formula	symmetry	method	result
nickel platinum selenide NiPt2Se3	P4_2/mbc, tetragonal	r2SCAN	computed band gap 0.24 eV
monoclinic MnSb2S4	-	HSE06	computed least direct gap 2.07 eV